Computed values

With r2SCAN, we obtain for a neutral O vacancy defect (next to 2 Fe and 1 Zr) in ZrFe$_2$O$_5$ (Cmcm) (48-atom cell) a mean radial shift ⟨Δr⟩ of the defect's first neighbours (negative if inward) of 0.235 angstrom and a maximum atomic displacement in the host lattice of 0.326 angstrom.
Calculations on neutral Cu on the Pt site (next to 2 Cu and 10 Pt) in L13 CuPt$_3$ (32-atom cell) with OFR2 yield a density of states within about 0.4 eV of the Fermi energy of 0.963 states/eV per atom.
Calculations on a neutral Ta vacancy defect in AlRuVTa (F-43m) (32-atom cell, from the pure elements) with r2SCAN yield an E$_f$ of 3.68 eV.
With LDA, we obtain for a slab cut parallel to the (010) plane of HgCd$_2$Te$_3$ (about 14 Å thick ({110} on the underlying cubic axes)) a computed band-gap energy of 0.72 eV.
With r2SCAN, we obtain for neutral Ag on the In site in InAgNi$_4$ (F-43m) (24-atom cell) (remark: doubtful) a mean radial shift ⟨Δr⟩ of the defect's first neighbours (negative if inward) of -0.006 angstrom and a maximum atomic displacement in the host lattice of 0.054 angstrom.
With r2SCAN, we obtain for a CuSrSF(100) slab (P4/nmm) (13.6 Å film) a CBM depth below vacuum of 1.73 eV.
With LDA+U, we obtain for the (10-10) surface of KFeMo2O8 (P-3m1) (9.8 Å film) a highest spin magnetic moment among all atomic sites of 3.219 Bohr magnetons.
With DD-RSH-CAM, we obtain for CaB2O4 (P1) a computed largest energy gap near the Fermi level of 9.696 eV and a computed HOMO-LUMO gap of 9.696 eV.
With r2SCAN, we obtain for Sn at the Al position (6-fold site) in Al$_7$Cu$_2$Sc$_3$ (C2/m) (1 in 21) a density of states within about 0.4 eV of the Fermi energy of 0.367 states/eV per atom.
With PBEsol, we obtain for ordered Hf$_{0.25}$Ti$_{0.75}$MoN (I4mm) a longitudinal wave speed c$_L$ in a polycrystal of 7.200 km/s, a shear sound speed (polycrystalline) of 4.024 km/s and a Debye temperature from elastic constants of 583.3 K.
With r2SCAN, we obtain for Mg substituting for Bi in AuBiOS (Cmme) (1 in 8) a cell parameter a of 5.670 angstrom, a unit-cell edge length b of 5.583 angstrom, a unit-cell parameter c of 9.249 angstrom, a doped-site bond distance d$_{avg}$, averaged over the 4 nearest neighbours of 2.085 angstrom and a relative change in volume per atom of -0.759 %.
With r2SCAN, we obtain for AuLa$_2$LiO$_2$Te$_2$ (P-4m2) a cell parameter a of 4.240 angstrom and a unit-cell parameter c of 9.691 angstrom.
Calculations on Nb$_3$Te$_4$ (P6$_3$/m) with PBEsol yield a density of states within about 0.4 eV of the Fermi energy of 0.429 states/eV per atom.
With rev-vdW-DF2, we obtain for ordered InTe$_{0.5}$S$_{0.5}$ (Cm) a computed band-gap energy of 0.15 eV.
With r2SCAN, we obtain for a slab cut parallel to the (11-20) plane of AlV$_2$C (about 7 Å thick (on the ordered crystal's own axes), with In for the outermost Al) a density of states within about 0.2 eV of the Fermi energy of 0.655 states/eV per atom.
Calculations on a neutral In vacancy defect (next to 2 In and 10 Ti) in In$_3$Ti$_5$ (Cmmm) (32-atom cell, In-rich) with PBEsol yield an E$_f$ of 2.81 eV.
Calculations on an ordered Sr$_{0.5}$Ca$_{2.5}$Mg$_2$(110) slab (P4/mmm) (5.6 Å film) with HSE06 yield a density of states within about 0.2 eV of the Fermi energy of 0.787 states/eV per atom.
Calculations on a CoRuSc$_2$(110) slab (Fm-3m) (8.8 Å film) with r2SCAN yield an electron work function of 4.03 eV.
With mBEEF, we obtain for a neutral S vacancy (site 6 of 10) in Ta3NbMoS10 (R3m) (45-atom cell) a density of states within about 0.4 eV of the Fermi energy of 0.481 states/eV per atom.
Calculations on Rh substituting for Ga in wurtzite GaN (P63mc) (1 in 18) with PBEsol yield a total spin moment per cell of 2 Bohr magnetons and a highest spin magnetic moment among all atomic sites of 0.957 Bohr magnetons.
With r2SCAN+SOC, we obtain for neutral Rh on the Zr site in Al$_5$RhZr (P4/mmm) (28-atom cell) a density of states within about 0.4 eV of the Fermi energy of 0.284 states/eV per atom.
With MS1, we obtain for a Sn$_2$CaTe$_3$(100) slab (Immm) (11.2 Å film) (remark: doubtful: it includes the strain energy of another functional's geometry) a surface energy σ of 0.38 J/m^2.
With MS-B86bl, we obtain for a Ga$_2$Ni$_4$La$_2$Ca(110) slab (C2/m) (7.6 Å film) an electron work function of 2.64 eV.
With r2SCAN, we obtain for Pt at the Ni position in NiMg$_2$O$_4$ (Imma) (1 in 4) a substitution energy of 0.46 eV.
With LDA, we obtain for a 2D sheet of BiSbTe$_3$ (P2$_1$/m) (2 layers) a cleavage energy E$_{cl}$ of 0.29 J/m^2.
With r2SCAN, we obtain for Al$_3$AgAu$_4$Ca$_2$ (C222) a cell parameter a of 6.113 angstrom, a unit-cell edge length b of 6.147 angstrom and a unit-cell parameter c of 10.97 angstrom.
With PET-OMat-S (machine-learned potential), we obtain for Au$_3$Rh$_2$NiAg$_6$ (Cmmm) a bulk modulus B of 120 GPa.
With HSE06, we obtain for Ni$_6$MgAs$_2$P$_2$ (Amm2) (remark: doubtful: it includes the strain energy of another functional's geometry) an enthalpy of formation of -0.47 eV/atom.
Calculations on a 2D sheet of Pt$_3$HfS$_8$ (C2/m) (2 layers) with HSE06+D3 yield a CBM depth below vacuum of 4.91 eV.
With HSE06, we obtain for Au$_2$Sr$_4$O (I4/mmm) a computed band-gap energy of 0.00 eV.
With HSE06, we obtain for Zn substituting for In (site 1 of 2) in Ca2In3 (Fdd2) (1 in 18) a substitution energy of 0.52 eV.
Calculations on Hf at the Nb position in NbScMg$_2$O$_6$ (R3) (1 in 4) with r2SCAN yield a cell parameter a of 5.214 angstrom, a unit-cell parameter c of 14.10 angstrom, a doped-site bond distance d$_{avg}$, averaged over the 6 nearest neighbours of 2.086 angstrom and a relative change in volume per atom of 0.857 %.